DFT results

| Crystal | System | Method | Remark | Result |
|---|---|---|---|---|
| Si$_{2}$H$_{6}$ on the Si-terminated (111) facet of TiSi$_{2}$ (C54 structure) after preadsorption of 4.4 CH$_{3}$CH(CH$_{3}$)O per nm² | cell cross-section 1.36 nm^2 | optB88-vdW//rev-vdW-DF2 | the same calculation in rev-vdW-DF2 missed its lab check on clean surfaces; the surface itself rearranges; the layer rearranges into a lower form than its reference; an adsorbed state may be short-lived; the search may have missed a lower arrangement of the layer | adsorption energy E$_{ads}$ (negative = bound) -0.35 eV |
| EtSH adsorbed on Si(111), with one CH3 on each top Si atom | coverage 0.87 per nm², intact | RPBE-D3//r2SCAN+rVV10 | not checked against measurements | adsorption energy (negative if bound) -0.26 eV |